Simulation summary

ωB97M-V/SMD//B3LYP-D4 gives the first transition state in the aqueous cleavage of the Si-N bond of SiH2(NH2)-NHSiH3 (a cluster model of hydrogen-rich nitride or polysilazane) by H3PO4 (3 further explicit waters, etchant at 1 mol/L, associative path; at this point: Si-O forms) a Si-N WBO (bond to leaving group) of 0.87, an IAO-derived charge of the silicon center of 1.24 e, a charge of the departing N atom in the intrinsic atomic orbital basis of -1.16 e and a Si-O Wiberg bond order (forming bond) of 0.20.
ωB97M-V/SMD//B3LYP-D4 predicts that the fourth transition state in the aqueous cleavage of the Si-N bond of SiF3-NH2 (a cluster model of silicon nitride) by water (3 further explicit waters, in pure water, associative path; at this point: Si-N breaks) has a Si-N WBO (bond to leaving group) of 0.09, an IAO-derived charge of the silicon center of 2.09 e and a charge of the departing N atom in the intrinsic atomic orbital basis of -0.85 e.
ωB97M-V/SMD//B3LYP-D4 gives the first transition state in the aqueous cleavage of the Si-N bond of Si(SiH3)(NH2)2-NHSiH3 (a cluster model of silicon-rich nitride) by water (helped by H3PO4) (3 further explicit waters, etchant at 1 mol/L, associative path; at this point: Si-O forms) a Si-N WBO (bond to leaving group) of 0.76, an IAO-derived charge of the silicon center of 1.33 e, a charge of the departing N atom in the intrinsic atomic orbital basis of -1.16 e and a Si-O Wiberg bond order (forming bond) of 0.12.
ωB97M-V/SMD//B3LYP-D4 predicts that INT2 for aqueous H3PO4-assisted Si–N hydrolysis of the Si3N4 model cluster Si(NH2)3-NHSiF3 (3 further explicit waters, etchant at 1 mol/L, associative path; at this point: adduct) has a Si-N WBO (bond to leaving group) of 0.73, an IAO-derived charge of the silicon center of 1.75 e, a charge of the departing N atom in the intrinsic atomic orbital basis of -1.21 e and a bond order (Wiberg) of the new Si–O linkage of 0.47.
ωB97M-V/SMD//B3LYP-D4 predicts that the fourth transition state in the aqueous cleavage of the Si-N bond of Si(NH2)(OH)2-NH2 (a cluster model of silicon nitride) by acid hydrolysis with H3O⁺ (3 further explicit waters, etchant at 1 mol/L, associative path; at this point: Si-N breaks) has a Si-N WBO (bond to leaving group) of 0.10, an IAO-derived charge of the silicon center of 1.92 e and a charge of the departing N atom in the intrinsic atomic orbital basis of -0.84 e.
ωB97M-V/SMD//B3LYP-D4 gives the second transition state of H3PO4-aided water attack on the silicon nitride model cluster Si(NHSiH3)2F-NHSiH3 in aqueous solution (Si–N cleavage pathway) (3 further explicit waters, etchant at 1 mol/L, associative path; at this point: 2 H transfers) a Si-N WBO (bond to leaving group) of 0.77, an IAO-derived charge of the silicon center of 1.77 e and a charge of the departing N atom in the intrinsic atomic orbital basis of -1.17 e.
ωB97M-V/SMD//B3LYP-D4 predicts that the second transition state in the aqueous cleavage of the Si-N bond of Si(NHSiH3)2(NH2)-NHSiH3 (a cluster model of silicon nitride) by HF with H3O⁺ (3 further explicit waters, etchant at 1 mol/L, its parts already together, associative path; at this point: H transfer) has a Si-N WBO (bond to leaving group) of 0.62, an IAO-derived charge of the silicon center of 1.75 e and a charge of the departing N atom in the intrinsic atomic orbital basis of -1.07 e.
ωB97M-V/SMD//B3LYP-D4 predicts that the first transition state for Si-N bond cleavage in the silicon nitride cluster model Si(NH2)3-NHSi(OH)3 by H3PO4 in water (3 further explicit waters, etchant at 1 mol/L, associative path; at this point: Si-O forms and H transfer) has a Si-N WBO (bond to leaving group) of 0.77, an IAO-derived charge of the silicon center of 1.75 e, a charge of the departing N atom in the intrinsic atomic orbital basis of -1.21 e and a Si-O Wiberg bond order (forming bond) of 0.22.